Simulation summary

formula  system  theory  remark  result
reaction Mg(SiH3)2(g) → Mg(SiH3)(g) + SiH3(g)  -  PBE0-D3(BJ)//ωB97X-D3(BJ)  not checked against measurements  bond dissociation energy (BDE) at 0 K 2.41 eV
the aqueous conversion of [WO(C2O4)(OH)2(H2O)] (distorted octahedral, singlet, ligand bound by 2 carboxyl O) to [WO(C2O4)(OH)2] (square pyramidal, singlet, ligand bound by 2 carboxyl O)  balanced by liquid water; ligand, in any protonation state: oxalate  r2SCAN-D4/SMD//B3LYP-D4 with no outer waters  not checked against measurements  standard Gibbs free energy change at 25 °C 24.7 kJ mol⁻¹